Relaxed structures from a DFT study of these cases:
- a 2-atom Ni cluster on bare RuO2(110)
- a single Ni adatom on bare RuO2(110)
- a 3-atom Ni cluster on bare RuO2(110)
- a 4-atom Ni cluster on bare RuO2(110)
- a 5-atom Ni cluster on bare RuO2(110)
- a 6-atom Ni cluster on bare RuO2(110)

They can include metastable forms and reference structures, such as a clean host or a free molecule. Learned potentials proposed many of the starting structures, and made any amorphous part.

A slab (Ni4O72Ru36, net moment 4.7 μB), relaxed in r2SCAN+rVV10 with the first 36 atoms held:
112
Lattice="11.253 0 0 -4.1649 10.4539 0 0 0 27.3" pbc="T T F"
O 0 0 2
O 8.684 1.742 2
O 6.114 3.484 2
O 3.544 5.227 2
O 0.975 6.969 2
O -1.595 8.711 2
O 2.367 0.725 3.229
Ru 4.342 0.871 3.229
Ru 9.968 0.871 3.229
O 6.316 1.017 3.229
O -0.202 2.467 3.229
Ru 1.772 2.613 3.229
Ru 7.399 2.613 3.229
O 3.747 2.759 3.229
O 8.481 4.21 3.229
Ru -0.797 4.356 3.229
Ru 4.829 4.356 3.229
O 1.177 4.502 3.229
O 5.912 5.952 3.229
Ru 2.259 6.098 3.229
Ru 7.886 6.098 3.229
O -1.393 6.244 3.229
O 3.342 7.694 3.229
Ru -0.31 7.84 3.229
Ru 5.316 7.84 3.229
O 7.291 7.986 3.229
O 0.772 9.437 3.229
Ru -2.88 9.582 3.229
Ru 2.747 9.582 3.229
O 4.721 9.728 3.229
O 0 0 4.457
O 8.684 1.742 4.457
O 6.114 3.484 4.457
O 3.544 5.227 4.457
O 0.975 6.969 4.457
O -1.595 8.711 4.457
O 4.338 0.864 5.102
O 1.774 2.605 5.102
O -0.796 4.344 5.1
O 7.883 6.092 5.097
O 5.305 7.84 5.097
O 2.74 9.582 5.101
Ru 3.057 1.739 6.328
Ru 0.484 3.476 6.331
Ru 9.168 5.218 6.322
Ru 6.602 6.966 6.318
Ru 4.025 8.713 6.325
Ru 1.457 10.45 6.332
O 1.973 0.143 6.392
O 6.703 1.591 6.379
Ru 8.679 1.736 6.421
O -0.598 1.88 6.4
O 4.134 3.337 6.371
Ru 6.108 3.481 6.415
O 8.083 3.625 6.384
O 1.566 5.075 6.373
Ru 3.54 5.223 6.416
O 5.515 5.37 6.385
O -1.001 6.816 6.371
Ru 0.971 6.961 6.414
O 2.947 7.112 6.385
O 7.683 8.561 6.372
Ru -1.598 8.705 6.418
O 0.377 8.851 6.39
O 5.114 10.302 6.383
Ru 7.089 10.446 6.427
O 7.89 6.113 7.533
O 4.345 0.873 7.579
O 1.784 2.614 7.575
O -0.783 4.36 7.55
O 5.312 7.849 7.551
O 2.74 9.586 7.58
O 8.667 1.695 8.342
O 6.064 3.465 8.34
O 0.977 6.951 8.345
O -1.605 8.693 8.341
O 3.512 5.2 8.352
O 7.096 10.413 8.374
Ru 4.334 0.867 9.43
Ru 1.792 2.57 9.435
O 8.481 4.189 9.361
Ru -0.773 4.318 9.445
Ru 7.831 6.077 9.439
Ru 5.279 7.857 9.403
Ru 2.732 9.586 9.436
O -0.16 2.442 9.536
O 5.871 5.984 9.532
Ru 9.988 0.862 9.64
Ru 7.379 2.602 9.569
Ru 4.804 4.372 9.64
O -1.395 6.207 9.627
O 3.327 7.717 9.623
Ru -0.283 7.847 9.604
O 7.232 7.95 9.595
O 0.765 9.454 9.624
O 2.39 0.687 9.677
O 6.299 1.011 9.678
O 3.756 2.734 9.686
O 1.168 4.441 9.679
Ru 2.249 6.08 9.697
Ru -2.884 9.515 9.679
O 4.688 9.736 9.653
O 3.54 5.255 10.804
O 0.973 6.948 10.793
O 7.096 10.417 10.756
O 8.786 1.921 10.87
O 6.24 3.71 10.867
O -1.719 8.43 10.904
Ni 9.284 3.567 11.52
Ni -2.021 6.599 11.459
Ni 7.425 4.895 11.633
Ni 9.093 5.043 13.179

A slab (Ni4O72Ru36, net moment 7.3 μB), relaxed in RPBE with the first 36 atoms held:
112
Lattice="11.253 0 0 -4.1649 10.4539 0 0 0 27.3" pbc="T T F"
O 0 0 2
O 8.684 1.742 2
O 6.114 3.484 2
O 3.544 5.227 2
O 0.975 6.969 2
O -1.595 8.711 2
O 2.367 0.725 3.229
Ru 4.342 0.871 3.229
Ru 9.968 0.871 3.229
O 6.316 1.017 3.229
O -0.202 2.467 3.229
Ru 1.772 2.613 3.229
Ru 7.399 2.613 3.229
O 3.747 2.759 3.229
O 8.481 4.21 3.229
Ru -0.797 4.356 3.229
Ru 4.829 4.356 3.229
O 1.177 4.502 3.229
O 5.912 5.952 3.229
Ru 2.259 6.098 3.229
Ru 7.886 6.098 3.229
O -1.393 6.244 3.229
O 3.342 7.694 3.229
Ru -0.31 7.84 3.229
Ru 5.316 7.84 3.229
O 7.291 7.986 3.229
O 0.772 9.437 3.229
Ru -2.88 9.582 3.229
Ru 2.747 9.582 3.229
O 4.721 9.728 3.229
O 0 0 4.457
O 8.684 1.742 4.457
O 6.114 3.484 4.457
O 3.544 5.227 4.457
O 0.975 6.969 4.457
O -1.595 8.711 4.457
O 4.338 0.865 5.147
O 1.77 2.604 5.149
O -0.799 4.335 5.149
O 7.881 6.087 5.143
O 5.299 7.842 5.143
O 2.74 9.579 5.148
O 1.969 0.137 6.446
O 6.708 1.594 6.436
Ru 3.055 1.738 6.389
O 4.134 3.339 6.421
Ru 0.484 3.478 6.402
O 1.569 5.083 6.442
Ru 9.169 5.216 6.391
O 5.509 5.366 6.445
O -1.001 6.817 6.421
Ru 6.599 6.965 6.379
O 7.681 8.563 6.416
Ru 4.021 8.713 6.391
O 0.371 8.847 6.45
Ru 1.458 10.449 6.399
Ru 8.677 1.735 6.49
O -0.604 1.873 6.477
Ru 6.105 3.481 6.454
O 8.082 3.618 6.452
Ru 3.538 5.219 6.483
Ru 0.966 6.964 6.479
O 2.938 7.102 6.462
Ru -1.603 8.703 6.451
O 5.118 10.309 6.45
Ru 7.09 10.443 6.489
O 7.884 6.12 7.633
O 5.315 7.847 7.634
O 4.347 0.874 7.668
O 1.785 2.61 7.667
O -0.776 4.366 7.653
O 2.736 9.591 7.674
O 6.061 3.451 8.404
O -1.618 8.672 8.409
O 8.667 1.686 8.469
O 3.499 5.175 8.458
O 0.961 6.948 8.45
O 7.102 10.393 8.468
O 8.46 4.187 9.471
Ru 5.277 7.831 9.525
Ru 4.335 0.853 9.556
Ru 1.792 2.556 9.572
Ru -0.814 4.295 9.608
O 5.878 5.965 9.638
Ru 7.828 6.048 9.588
Ru 2.716 9.578 9.582
O -0.159 2.43 9.657
Ru 7.347 2.637 9.724
O 3.324 7.707 9.7
O 7.23 7.92 9.743
O 0.75 9.45 9.73
O 2.4 0.674 9.788
Ru 10.002 0.832 9.759
O 6.297 1.005 9.814
O 3.753 2.707 9.831
Ru 4.854 4.329 9.795
O 1.142 4.418 9.799
Ru 2.224 6.069 9.771
O -1.425 6.184 9.772
Ru -0.362 7.868 9.769
Ru -2.833 9.457 9.83
O 4.68 9.705 9.775
O 3.559 5.231 10.857
O 0.945 6.98 10.874
O -4.129 10.396 10.86
O 8.791 1.937 10.982
O 6.252 3.719 11.131
O -1.715 8.424 11.205
Ni -2.026 6.527 11.69
Ni 9.33 3.493 11.862
Ni 7.458 4.873 11.959
Ni 9.206 5.127 13.5

A slab (Ni5O72Ru36, net moment 2.5 μB), relaxed in PBEsol with the first 36 atoms held:
113
Lattice="11.253 0 0 -4.1649 10.4539 0 0 0 27.3" pbc="T T F"
O 0 0 2
O 8.684 1.742 2
O 6.114 3.484 2
O 3.544 5.227 2
O 0.975 6.969 2
O -1.595 8.711 2
O 2.367 0.725 3.229
Ru 4.342 0.871 3.229
Ru 9.968 0.871 3.229
O 6.316 1.017 3.229
O -0.202 2.467 3.229
Ru 1.772 2.613 3.229
Ru 7.399 2.613 3.229
O 3.747 2.759 3.229
O 8.481 4.21 3.229
Ru -0.797 4.356 3.229
Ru 4.829 4.356 3.229
O 1.177 4.502 3.229
O 5.912 5.952 3.229
Ru 2.259 6.098 3.229
Ru 7.886 6.098 3.229
O -1.393 6.244 3.229
O 3.342 7.694 3.229
Ru -0.31 7.84 3.229
Ru 5.316 7.84 3.229
O 7.291 7.986 3.229
O 0.772 9.437 3.229
Ru -2.88 9.582 3.229
Ru 2.747 9.582 3.229
O 4.721 9.728 3.229
O 0 0 4.457
O 8.684 1.742 4.457
O 6.114 3.484 4.457
O 3.544 5.227 4.457
O 0.975 6.969 4.457
O -1.595 8.711 4.457
O 4.354 0.871 5.102
O 1.768 2.625 5.102
O -0.807 4.375 5.107
O 7.888 6.112 5.111
O 5.329 7.848 5.111
O 2.768 9.581 5.107
Ru 3.06 1.746 6.296
Ru 0.483 3.491 6.302
Ru -2.086 5.24 6.32
Ru 6.606 6.976 6.326
Ru 4.045 8.713 6.32
Ru 1.47 10.452 6.302
Ru 0.007 0.009 6.405
O 1.974 0.145 6.363
O 6.716 1.611 6.382
Ru 8.684 1.752 6.399
O -0.6 1.886 6.364
O 4.148 3.351 6.376
Ru 6.117 3.492 6.394
O 8.085 3.631 6.362
O 1.582 5.093 6.382
Ru 3.551 5.232 6.395
O 5.519 5.373 6.361
O -0.987 6.841 6.396
Ru 0.984 6.973 6.4
O 2.951 7.112 6.362
O 7.696 8.583 6.392
Ru -1.589 8.721 6.405
O 0.38 8.851 6.363
O 5.126 10.326 6.396
O 4.352 0.851 7.5
O 1.75 2.616 7.5
O -0.808 4.361 7.526
O 2.756 9.575 7.526
O 7.882 6.109 7.556
O 5.329 7.841 7.556
O 0.023 0.043 8.343
O 8.712 1.801 8.336
O 6.172 3.547 8.319
O 3.581 5.304 8.32
O 1.018 7.017 8.336
O -1.562 8.748 8.342
O 3.788 2.821 9.23
Ru 4.415 0.961 9.413
Ru 1.829 2.715 9.413
Ru -0.802 4.438 9.399
Ru 7.886 6.153 9.426
Ru 5.368 7.861 9.426
Ru 2.824 9.608 9.399
O 2.411 0.79 9.498
O 6.375 1.02 9.472
O 1.157 4.558 9.472
O -1.407 6.286 9.534
O 4.765 9.73 9.533
Ru 9.972 0.898 9.593
O -0.191 2.583 9.611
Ru 7.409 2.656 9.606
O 8.493 4.296 9.628
Ru 4.853 4.39 9.567
Ru 2.295 6.124 9.606
O 3.418 7.737 9.627
Ru -0.286 7.854 9.593
O 7.32 8.029 9.602
O 0.876 9.49 9.611
Ru -2.851 9.624 9.609
O 5.938 5.99 9.655
O 8.68 1.766 10.677
O 0.998 6.975 10.677
O 5.962 3.285 10.843
O 3.417 5.012 10.841
O 0.077 0.148 10.859
O -1.483 8.839 10.859
Ni 0.516 1.899 11.323
Ni -0.022 9.9 11.326
Ni 2.661 1.162 11.379
Ni 4.771 2.108 11.583
Ni 2.764 3.472 11.583

A slab (Ni5O72Ru36, net moment 1.8 μB), relaxed in PBEsol with the first 36 atoms held:
113
Lattice="11.253 0 0 -4.1649 10.4539 0 0 0 27.3" pbc="T T F"
O 0 0 2
O 8.684 1.742 2
O 6.114 3.484 2
O 3.544 5.227 2
O 0.975 6.969 2
O -1.595 8.711 2
O 2.367 0.725 3.229
Ru 4.342 0.871 3.229
Ru 9.968 0.871 3.229
O 6.316 1.017 3.229
O -0.202 2.467 3.229
Ru 1.772 2.613 3.229
Ru 7.399 2.613 3.229
O 3.747 2.759 3.229
O 8.481 4.21 3.229
Ru -0.797 4.356 3.229
Ru 4.829 4.356 3.229
O 1.177 4.502 3.229
O 5.912 5.952 3.229
Ru 2.259 6.098 3.229
Ru 7.886 6.098 3.229
O -1.393 6.244 3.229
O 3.342 7.694 3.229
Ru -0.31 7.84 3.229
Ru 5.316 7.84 3.229
O 7.291 7.986 3.229
O 0.772 9.437 3.229
Ru -2.88 9.582 3.229
Ru 2.747 9.582 3.229
O 4.721 9.728 3.229
O 0 0 4.457
O 8.684 1.742 4.457
O 6.114 3.484 4.457
O 3.544 5.227 4.457
O 0.975 6.969 4.457
O -1.595 8.711 4.457
O 4.322 0.864 5.112
O 1.771 2.6 5.114
O -0.78 4.337 5.107
O 7.898 6.079 5.099
O 5.304 7.837 5.096
O 2.712 9.582 5.106
Ru 3.049 1.734 6.331
Ru 0.495 3.471 6.327
Ru -2.074 5.216 6.303
Ru 6.605 6.96 6.283
Ru 4.012 8.714 6.29
O 5.108 10.313 6.344
Ru 1.443 10.449 6.325
O 1.96 0.128 6.402
O 6.708 1.594 6.355
Ru 8.674 1.735 6.399
O -0.61 1.874 6.38
O 4.143 3.335 6.363
Ru 6.112 3.474 6.389
O 8.081 3.616 6.374
O 1.574 5.082 6.377
Ru 3.545 5.217 6.397
O 5.513 5.358 6.364
O -0.999 6.825 6.374
Ru 0.966 6.96 6.419
O 2.938 7.098 6.395
O 7.685 8.567 6.351
Ru -1.602 8.703 6.421
O 0.365 8.839 6.402
Ru 7.076 10.445 6.386
O -0.786 4.347 7.533
O 7.923 6.101 7.5
O 5.314 7.865 7.455
O 2.734 9.602 7.534
O 4.329 0.872 7.562
O 1.779 2.607 7.572
O 8.657 1.713 8.336
O 6.101 3.395 8.309
O 3.493 5.132 8.326
O 7.047 10.444 8.306
O 0.913 6.933 8.371
O -1.622 8.669 8.378
O 5.904 5.899 9.19
Ru 5.286 7.751 9.341
Ru 4.278 0.853 9.432
Ru 1.782 2.57 9.45
Ru -0.787 4.298 9.401
Ru 7.888 6.002 9.429
O 3.304 7.683 9.389
O 7.248 7.912 9.432
Ru 2.671 9.598 9.443
O 8.515 4.165 9.499
O 2.318 0.69 9.637
Ru 9.959 0.855 9.598
O -0.175 2.438 9.568
Ru 7.372 2.592 9.613
Ru 4.849 4.323 9.562
O 1.164 4.436 9.628
Ru 2.236 6.024 9.564
O -1.393 6.141 9.633
O 0.697 9.45 9.583
Ru -2.96 9.57 9.59
O 4.652 9.682 9.566
O 6.235 0.979 9.655
O 3.738 2.734 9.682
Ru -0.365 7.799 9.661
O 8.662 1.713 10.658
O 3.755 5.429 10.792
O 1.145 7.123 10.81
O -1.888 8.462 10.805
O 6.268 3.71 10.864
O 6.857 10.215 10.884
Ni 2.903 7.88 11.246
Ni 7.584 7.605 11.306
Ni 5.415 9 11.343
Ni 6.859 5.301 11.517
Ni 4.982 6.674 11.511

A slab (Ni5O72Ru36, net moment 5.9 μB), relaxed in PBEsol with the first 36 atoms held:
113
Lattice="11.253 0 0 -4.1649 10.4539 0 0 0 27.3" pbc="T T F"
O 0 0 2
O 8.684 1.742 2
O 6.114 3.484 2
O 3.544 5.227 2
O 0.975 6.969 2
O -1.595 8.711 2
O 2.367 0.725 3.229
Ru 4.342 0.871 3.229
Ru 9.968 0.871 3.229
O 6.316 1.017 3.229
O -0.202 2.467 3.229
Ru 1.772 2.613 3.229
Ru 7.399 2.613 3.229
O 3.747 2.759 3.229
O 8.481 4.21 3.229
Ru -0.797 4.356 3.229
Ru 4.829 4.356 3.229
O 1.177 4.502 3.229
O 5.912 5.952 3.229
Ru 2.259 6.098 3.229
Ru 7.886 6.098 3.229
O -1.393 6.244 3.229
O 3.342 7.694 3.229
Ru -0.31 7.84 3.229
Ru 5.316 7.84 3.229
O 7.291 7.986 3.229
O 0.772 9.437 3.229
Ru -2.88 9.582 3.229
Ru 2.747 9.582 3.229
O 4.721 9.728 3.229
O 0 0 4.457
O 8.684 1.742 4.457
O 6.114 3.484 4.457
O 3.544 5.227 4.457
O 0.975 6.969 4.457
O -1.595 8.711 4.457
O 4.337 0.875 5.112
O 1.778 2.61 5.112
O -0.782 4.346 5.107
O 7.891 6.094 5.105
O 5.31 7.843 5.104
O 2.731 9.593 5.106
Ru 5.617 0.007 6.319
Ru 3.057 1.742 6.329
Ru 0.497 3.478 6.319
Ru -2.076 5.223 6.306
Ru 6.601 6.969 6.304
Ru 4.025 8.716 6.306
O 1.968 0.137 6.374
O 6.715 1.606 6.377
Ru 8.684 1.742 6.404
O -0.601 1.879 6.379
O 4.146 3.348 6.373
Ru 6.115 3.486 6.396
O 8.083 3.622 6.375
O 1.576 5.09 6.378
Ru 3.545 5.229 6.396
O 5.515 5.367 6.374
O -0.994 6.831 6.375
Ru 0.975 6.969 6.404
O 2.943 7.107 6.376
O 7.688 8.572 6.375
Ru -1.596 8.71 6.396
O 0.373 8.848 6.377
O 5.119 10.316 6.376
Ru 7.087 10.452 6.396
O -0.787 4.348 7.525
O 7.906 6.084 7.505
O 5.296 7.854 7.504
O 2.736 9.589 7.525
O 4.333 0.878 7.561
O 1.782 2.607 7.56
O 11.243 0.021 8.323
O 8.684 1.742 8.34
O 6.124 3.463 8.322
O 3.521 5.229 8.323
O 0.974 6.969 8.34
O -1.572 8.71 8.322
O 5.923 5.969 9.311
O 7.279 7.969 9.312
Ru 4.314 0.89 9.432
Ru 1.799 2.595 9.432
Ru -0.759 4.33 9.391
Ru 7.895 6.092 9.432
Ru 5.307 7.847 9.432
Ru 2.708 9.609 9.391
O 8.544 4.224 9.531
O -1.383 6.181 9.53
O 3.332 7.758 9.53
O 4.658 9.714 9.53
O 2.355 0.708 9.63
Ru 9.958 0.843 9.61
O 6.271 1.025 9.592
O -0.157 2.459 9.591
Ru 7.409 2.641 9.61
O 3.759 2.777 9.63
Ru 4.847 4.382 9.559
O 1.201 4.463 9.592
Ru 2.281 6.118 9.61
Ru -0.332 7.821 9.61
O 0.748 9.476 9.592
Ru -2.898 9.556 9.559
O 8.684 1.743 10.657
O 0.974 6.969 10.658
O 6.288 3.761 10.836
O 3.736 5.491 10.835
O -1.787 8.447 10.836
O 6.914 10.177 10.835
Ni 6.875 5.321 11.596
Ni 4.971 6.612 11.595
Ni 8.233 7.325 11.596
Ni 6.33 8.616 11.596
Ni 6.601 6.969 13.156

A slab (Ni5O72Ru36, net moment 2.5 μB), relaxed in PBEsol with the first 36 atoms held:
113
Lattice="11.253 0 0 -4.1649 10.4539 0 0 0 27.3" pbc="T T F"
O 0 0 2
O 8.684 1.742 2
O 6.114 3.484 2
O 3.544 5.227 2
O 0.975 6.969 2
O -1.595 8.711 2
O 2.367 0.725 3.229
Ru 4.342 0.871 3.229
Ru 9.968 0.871 3.229
O 6.316 1.017 3.229
O -0.202 2.467 3.229
Ru 1.772 2.613 3.229
Ru 7.399 2.613 3.229
O 3.747 2.759 3.229
O 8.481 4.21 3.229
Ru -0.797 4.356 3.229
Ru 4.829 4.356 3.229
O 1.177 4.502 3.229
O 5.912 5.952 3.229
Ru 2.259 6.098 3.229
Ru 7.886 6.098 3.229
O -1.393 6.244 3.229
O 3.342 7.694 3.229
Ru -0.31 7.84 3.229
Ru 5.316 7.84 3.229
O 7.291 7.986 3.229
O 0.772 9.437 3.229
Ru -2.88 9.582 3.229
Ru 2.747 9.582 3.229
O 4.721 9.728 3.229
O 0 0 4.457
O 8.684 1.742 4.457
O 6.114 3.484 4.457
O 3.544 5.227 4.457
O 0.975 6.969 4.457
O -1.595 8.711 4.457
O 4.333 0.891 5.106
O 1.775 2.629 5.11
O -0.783 4.364 5.11
O 7.908 6.097 5.106
O 5.329 7.842 5.101
O 2.743 9.595 5.101
Ru 5.623 0.007 6.301
Ru 3.054 1.757 6.318
Ru 0.493 3.493 6.325
Ru -2.067 5.229 6.318
Ru 6.609 6.968 6.301
Ru 4.035 8.716 6.295
Ru 0.003 0.009 6.396
O 1.971 0.148 6.358
O 6.723 1.609 6.38
Ru 8.691 1.748 6.396
O -0.594 1.89 6.361
O 4.154 3.358 6.396
Ru 6.124 3.489 6.402
O 8.092 3.628 6.359
O 1.583 5.1 6.392
Ru 3.552 5.238 6.407
O 5.52 5.367 6.362
O -0.987 6.843 6.396
Ru 0.982 6.98 6.407
O 2.949 7.115 6.36
O 7.69 8.582 6.38
Ru -1.594 8.723 6.402
O 0.374 8.857 6.362
O 5.122 10.32 6.375
O 4.332 0.879 7.523
O 7.897 6.092 7.523
O 5.327 7.819 7.5
O 2.723 9.585 7.501
O 1.77 2.628 7.554
O -0.783 4.359 7.554
O 0.06 0.063 8.318
O 8.721 1.821 8.318
O 6.161 3.532 8.335
O 3.581 5.269 8.341
O 1 7.019 8.341
O -1.569 8.772 8.335
O 4.766 9.795 9.232
Ru 4.341 0.955 9.396
Ru 1.776 2.675 9.425
Ru -0.741 4.382 9.425
Ru 7.965 6.128 9.396
Ru 5.394 7.935 9.416
Ru 2.806 9.689 9.416
O 6.3 1.078 9.473
O 3.735 2.803 9.525
O -1.347 6.249 9.525
O 3.389 7.765 9.502
O 7.354 7.993 9.473
O 2.384 0.817 9.619
Ru 9.997 0.914 9.566
O -0.173 2.511 9.65
Ru 7.439 2.643 9.605
O 8.561 4.259 9.619
Ru 4.856 4.372 9.589
O 1.212 4.554 9.6
O 6.015 6.009 9.604
Ru 2.294 6.148 9.609
Ru -0.305 7.872 9.589
Ru -2.867 9.631 9.605
O 0.787 9.553 9.604
O 6.139 3.495 10.67
O -1.594 8.739 10.67
O 8.562 1.535 10.839
O 6.941 10.263 10.839
O 3.678 5.369 10.852
O 1.057 7.146 10.852
Ni 5.122 6.449 11.342
Ni 1.526 8.886 11.342
Ni 3.643 8.139 11.389
Ni 5.745 9.093 11.581
Ni 3.752 10.445 11.581

A slab (Ni5O72Ru36, net moment 7.3 μB), relaxed in PBEsol with the first 36 atoms held:
113
Lattice="11.253 0 0 -4.1649 10.4539 0 0 0 27.3" pbc="T T F"
O 0 0 2
O 8.684 1.742 2
O 6.114 3.484 2
O 3.544 5.227 2
O 0.975 6.969 2
O -1.595 8.711 2
O 2.367 0.725 3.229
Ru 4.342 0.871 3.229
Ru 9.968 0.871 3.229
O 6.316 1.017 3.229
O -0.202 2.467 3.229
Ru 1.772 2.613 3.229
Ru 7.399 2.613 3.229
O 3.747 2.759 3.229
O 8.481 4.21 3.229
Ru -0.797 4.356 3.229
Ru 4.829 4.356 3.229
O 1.177 4.502 3.229
O 5.912 5.952 3.229
Ru 2.259 6.098 3.229
Ru 7.886 6.098 3.229
O -1.393 6.244 3.229
O 3.342 7.694 3.229
Ru -0.31 7.84 3.229
Ru 5.316 7.84 3.229
O 7.291 7.986 3.229
O 0.772 9.437 3.229
Ru -2.88 9.582 3.229
Ru 2.747 9.582 3.229
O 4.721 9.728 3.229
O 0 0 4.457
O 8.684 1.742 4.457
O 6.114 3.484 4.457
O 3.544 5.227 4.457
O 0.975 6.969 4.457
O -1.595 8.711 4.457
O 4.336 0.875 5.111
O 1.778 2.609 5.111
O -0.782 4.345 5.105
O 7.893 6.094 5.103
O 5.31 7.845 5.103
O 2.731 9.593 5.105
Ru 5.617 0.006 6.316
Ru 3.057 1.742 6.327
Ru 0.498 3.478 6.316
Ru -2.075 5.222 6.303
Ru 6.601 6.969 6.3
Ru 4.024 8.716 6.303
O 1.969 0.137 6.38
O 6.716 1.606 6.379
Ru 8.684 1.742 6.408
O -0.602 1.878 6.379
O 4.146 3.347 6.381
Ru 6.115 3.486 6.399
O 8.083 3.621 6.371
O 1.576 5.09 6.379
Ru 3.545 5.229 6.399
O 5.515 5.367 6.366
O -0.993 6.831 6.371
Ru 0.975 6.969 6.408
O 2.943 7.106 6.372
O 7.688 8.571 6.366
Ru -1.596 8.709 6.399
O 0.373 8.848 6.379
O 5.12 10.316 6.371
Ru 7.087 10.452 6.399
O -0.787 4.348 7.521
O 7.908 6.083 7.5
O 5.295 7.855 7.5
O 2.736 9.59 7.521
O 4.333 0.877 7.556
O 1.782 2.607 7.556
O 11.239 0.021 8.322
O 8.684 1.742 8.342
O 6.128 3.463 8.321
O 3.519 5.232 8.322
O 0.975 6.969 8.342
O -1.57 8.706 8.321
O 5.924 5.97 9.313
O 7.279 7.968 9.313
Ru 4.313 0.891 9.429
Ru 1.801 2.594 9.429
Ru -0.758 4.329 9.388
Ru 7.896 6.091 9.426
Ru 5.306 7.847 9.426
Ru 2.707 9.61 9.388
O 8.546 4.223 9.534
O -1.381 6.179 9.534
O 3.33 7.759 9.534
O 4.657 9.715 9.534
O 2.354 0.706 9.625
Ru 9.961 0.843 9.613
O 6.268 1.023 9.6
O -0.154 2.462 9.6
Ru 7.407 2.642 9.613
O 3.76 2.779 9.626
Ru 4.846 4.38 9.559
O 1.2 4.459 9.6
Ru 2.283 6.116 9.613
Ru -0.334 7.822 9.613
O 0.749 9.479 9.6
Ru -2.897 9.557 9.559
O 8.684 1.742 10.651
O 0.975 6.969 10.651
O 6.289 3.764 10.835
O 3.74 5.492 10.835
O -1.79 8.445 10.835
O 6.914 10.173 10.835
Ni 6.876 5.326 11.599
Ni 4.974 6.615 11.598
Ni 8.23 7.322 11.599
Ni 6.328 8.612 11.598
Ni 6.601 6.969 13.167

A slab (Ni5O72Ru36, net moment 1.2 μB), relaxed in r2SCAN+rVV10 with the first 36 atoms held:
113
Lattice="11.253 0 0 -4.1649 10.4539 0 0 0 27.3" pbc="T T F"
O 0 0 2
O 8.684 1.742 2
O 6.114 3.484 2
O 3.544 5.227 2
O 0.975 6.969 2
O -1.595 8.711 2
O 2.367 0.725 3.229
Ru 4.342 0.871 3.229
Ru 9.968 0.871 3.229
O 6.316 1.017 3.229
O -0.202 2.467 3.229
Ru 1.772 2.613 3.229
Ru 7.399 2.613 3.229
O 3.747 2.759 3.229
O 8.481 4.21 3.229
Ru -0.797 4.356 3.229
Ru 4.829 4.356 3.229
O 1.177 4.502 3.229
O 5.912 5.952 3.229
Ru 2.259 6.098 3.229
Ru 7.886 6.098 3.229
O -1.393 6.244 3.229
O 3.342 7.694 3.229
Ru -0.31 7.84 3.229
Ru 5.316 7.84 3.229
O 7.291 7.986 3.229
O 0.772 9.437 3.229
Ru -2.88 9.582 3.229
Ru 2.747 9.582 3.229
O 4.721 9.728 3.229
O 0 0 4.457
O 8.684 1.742 4.457
O 6.114 3.484 4.457
O 3.544 5.227 4.457
O 0.975 6.969 4.457
O -1.595 8.711 4.457
O 4.334 0.885 5.101
O 1.777 2.625 5.103
O -0.788 4.364 5.103
O 7.901 6.096 5.101
O 5.329 7.842 5.093
O 2.744 9.595 5.093
Ru 5.629 0.003 6.318
Ru 3.058 1.752 6.333
Ru 0.491 3.489 6.328
Ru -2.074 5.231 6.333
Ru 6.603 6.972 6.318
Ru 4.037 8.72 6.311
Ru 0.004 0.008 6.414
O 1.979 0.154 6.371
O 6.714 1.601 6.385
Ru 8.69 1.748 6.414
O -0.59 1.895 6.368
O 4.146 3.345 6.408
Ru 6.123 3.49 6.419
O 8.095 3.637 6.371
O 1.573 5.086 6.394
Ru 3.547 5.238 6.427
O 5.522 5.376 6.378
O -0.996 6.831 6.408
Ru 0.984 6.976 6.427
O 2.955 7.123 6.367
O 7.686 8.572 6.385
Ru -1.593 8.722 6.419
O 0.382 8.862 6.378
O 5.119 10.315 6.373
O 5.321 7.829 7.523
O 2.734 9.582 7.523
O 4.327 0.859 7.565
O 1.761 2.612 7.581
O -0.794 4.345 7.581
O 7.881 6.079 7.565
O 0.043 0.048 8.339
O 8.713 1.799 8.339
O 6.157 3.513 8.364
O 3.554 5.259 8.364
O 1.001 6.99 8.364
O -1.584 8.762 8.365
O 4.74 9.756 9.308
Ru 4.321 0.93 9.426
Ru 1.751 2.645 9.437
Ru -0.76 4.347 9.437
Ru 7.948 6.101 9.425
Ru 5.374 7.882 9.438
Ru 2.765 9.651 9.438
O 6.282 1.059 9.519
O 3.709 2.782 9.542
O -1.358 6.217 9.542
O 7.343 7.97 9.519
Ru 9.97 0.873 9.597
Ru 4.827 4.327 9.614
Ru 2.276 6.123 9.643
O 3.373 7.74 9.576
Ru -0.336 7.828 9.614
O 2.356 0.789 9.698
O -0.199 2.473 9.729
Ru 7.427 2.614 9.658
O 8.545 4.222 9.697
O 1.197 4.53 9.683
O 5.963 5.958 9.722
O 0.759 9.486 9.722
Ru -2.889 9.61 9.659
O 6.116 3.447 10.754
O -1.631 8.7 10.753
O 8.576 1.548 10.926
O 3.66 5.331 10.93
O 1.029 7.114 10.93
O 6.949 10.282 10.928
Ni 5.148 6.341 11.486
Ni 3.662 8.166 11.498
Ni 1.416 8.871 11.486
Ni 7.7 0.051 11.588
Ni 5.882 8.914 11.587
